Formula; Symmetry; Method; Elastic modulus C13 [GPa]; Elastic modulus C33 [GPa]; Elastic modulus C44 [GPa]; Poisson's ratio (Hill); Longitudinal sound velocity v_l (polycrystalline) [km/s]; Shear sound speed (polycrystalline) [km/s]
trigonal CdBeSSe; P3m1; DFT (LDA); 46.94; 165.7; 24.13; 0.321; 4.762; 2.445